DFT results

Q: What does r²SCAN ΔSCF on r²SCAN+rVV10 geometries give for a surface Ge atom (bonded to 3 Ge, and to O of the adsorbate; 0.7 Å below the adsorbate-free surface's top heavy atom) beside intact adsorbed EtOH on bare Ge(100) in the p(2×2) buckled-dimer reconstruction (adsorbed at an areal density of 0.78/nm²) (remark: a 3p hole stands in for the 3d one)?
A: The Ge 3d5/2 BE (vs. E_vac of the adsorbate-free surface, one-point calibration to experiment) is 34.30 eV, the ΔEB(Ge 3d5/2) relative to the substrate line is 0.50 eV, the initial-state Ge 3d5/2 chemical shift referenced to the substrate signal is 0.37 eV and the screening component of the substrate-referenced germanium 3d5/2 binding-energy shift is 0.13 eV.

Q: What does B2GP-PLYP-D3(BJ)//ωB97X-D3(BJ) give for the gas-phase dissociative electron attachment e⁻ + SiH(NMe2) → Si(NMe2)⁻ + H (remark: not checked against measurements; a ground state's spin is unsure)?
A: The thermochemical threshold at 0 K is 3.05 eV.

Q: What does harmonic transition-state theory on RPBE//rev-vdW-DF2 give for cyclo[CH(SiH3)CHCHCHCH]* ⟶ (Cp)* + SiH3* on Mo3Si(110) with Si termination?
A: The log₁₀ of the forward rate constant kf (s⁻¹) at 200 °C is 10.3, the log₁₀ of the forward rate constant kf (s⁻¹) at 300 °C is 10.9, the log₁₀ of the forward rate constant kf (s⁻¹) at 400 °C is 11.4, the log10 of the backward rate constant in site⁻¹ s⁻¹ at 300 °C and unit coverages is 8.8 and the log10 of the probability of reaction per surface impingement from the gas at 300 °C is -2.8.

Q: What does a collision-limit estimate on r²SCAN-D4//PBE0-D3(BJ) with Lindemann falloff give for the gas-phase reaction Al(N(CH3)2)2Cp → Al(N(CH3)2)Cp + N(CH3)2 (remark: not checked against measurements)?
A: The log10 of the upper limit to the rate constant in s⁻¹ at 300 °C in 100 Pa of N2 is -9.2.

Task: estimate the PBE0-D3(BJ) result for gaseous CuCp(NCMe) (NCMe: acetonitrile).
Answer: shortest Cu-C distance, centre to ligand 2.195 Å, longest copper-carbon distance from centre to ligand 2.198 Å, coordination bond length Cu-N, central atom to ligand 1.807 Å, IAO net atomic charge on the central copper atom 0.84 e and q_Bader(Cu), central atom 0.61 e

Q: What does CCSD(T)//ωB97X-D3(BJ) give for gaseous Me2NNH2 (name: 1,1-dimethylhydrazine)?
A: The vertical IP is 8.88 eV and the IP_ad is 7.31 eV.

Task: estimate the RPBE result for a single Rh adatom at a B-type step on Rh(111) with 50% Ti in the edge row, at every other site (remark: the adatom is metastable, as it's lower once it enters or rearranges the surface; the added element's arrangement is assumed).
Answer: E_step − E_terrace (adatom at the lower step edge) -0.904 eV

Task: estimate the scalar-relativistic PBE0 result for an isolated neutral B–Sn atom pair (state: lowest found, energy reference: free atoms) (remark: not checked against measurements).
Answer: interaction potential at an internuclear distance of 0.4 Å 993.0 eV, interaction potential at an internuclear distance of 0.45 Å 736.4 eV, interaction potential at an internuclear distance of 0.5 Å 556.2 eV, interaction potential at an internuclear distance of 0.6 Å 320.1 eV, interaction potential at an internuclear distance of 0.7 Å 187.9 eV and interaction potential at an internuclear distance of 0.8 Å 114.3 eV

Task: estimate the optB88-vdW//rev-vdW-DF2 result for Rh2Si(110) surface in Pnma (outer planes as cut: Si/Si/Rh/Rh at depths of 0.0/0.2/0.4/0.8 Å, axes: 5.5 × 3.9 × 7.4 Å) (remark: not checked against measurements).
Answer: γ_surf (at mid-range chemical potentials) 2.09 J m-2

Q: What does PBEsol give for a random distribution of Si on the Ir sublattice of Ir in Fm-3m (N_defects/N_sites = 5.8/100)?
A: The r.m.s. atomic displacement √⟨u²⟩ relative to the lattice sites is 0.05 Å and the largest principal strain against the perfect crystal at equal volume (in any cell, uncertain by up to 2 points) is 0.2 %.

Task: estimate the HSE06 on r²SCAN geometries result for an In atom (with a share of the trapped electrons; neighbours O at 2.13, 2.25, 2.29 and 2.64 Å; nearest metal In at 2.85 Å; 1.93 Å from the defect) at an O vacancy holding one H (charge -1; as H on metal; the missing O was bonded to 2 In and 1 Ga; nearest metals In at 1.9 Å, Ga at 1.9 Å, In at 2.1 Å, Zn at 3.9 Å and Zn at 3.9 Å) in low-density amorphous InGaZnO4 (5.53 g/cm³) (remark: such values missed their lab check, which had only other elements; a learned potential made the glass; metals trap two of the electrons, and in HSE06 such forms are almost never as stable as charge +1).
Answer: ¹¹⁵In C_Q 350 MHz and EFG asymmetry parameter η 0.74

Task: estimate the BEEF-vdW on rev-vdW-DF2 geometries result for an ordered monolayer of the aminosilane C16H21NSi (O-H* + R-SiMe2(NMe2) → O-SiMe2R* + HNMe2, R = biphenyl-4-yl) on (0001)-oriented alpha-quartz SiO2 substrate with 9.7 geminal surface hydroxyls per nm² (areal density 2.44 nm⁻², 2-molecule supercell) (remark: this kind of calculation missed its lab check; such changes were mostly too negative; includes a rearrangement of the surface).
Answer: work function shift relative to the uncoated surface, from the vacuum potential step in the absence of band bending -0.46 eV